Crystal  Symmetry  Case  Functional  Result
MnGaGe  I4/mmm  neutral Ga vacancy, 30-atom cell, from the pure elements  r2SCAN meta-GGA  formation enthalpy 1.14 eV
NbRh₈ (100) surface  I4/mmm  8.1 Å thick film  r2SCAN+SOC  average DOS within approximately ±0.2 eV of the Fermi level 1.231 states/eV per atom